compound  case  functional  remark  activation barrier [eV]  reverse barrier (from the adsorbed products) [eV]  overall barrier (largest rise from any state to a later one, desorption included) [eV]
α-cristobalite SiO2(101) with 4.9 single silanols per nm²  reaction O-H* + O-ZrCl3* → (O)2ZrCl2* + HCl (later ligand exchange; following O-H* + ZrCl4 → O-ZrCl3* + HCl; the grafted Zr is bonded to one O and one OH of the surface), 1.63 nm² cell  RPBE//r²SCAN+rVV10  r2SCAN+rVV10 missed its lab check on barriers  0.61  0.25  0.61